Calculated properties

crystal & symmetry & theory & result \\
\hline
Ba$_2$MgO$_3$ & C2/c, no. 15 & DFT (r2SCAN) & shear modulus 36 GPa; elastic modulus (E) 94 GPa \\
KTlSe & Pnma, no. 62 & r2SCAN+rVV10 & density 5.48 g/cm^3; decomposition energy ΔE$_d$ (compound minus competing phases) -17 meV/atom; atomisation energy per atom 2.87 eV per atom \\
Zn4GaAl & P-6m2 & DFT (r2SCAN) & net magnetization 0.00 Bohr magnetons per atom \\
Be2B2O5 & Imm2 & DFT (r2SCAN) & incompressibility 192 GPa \\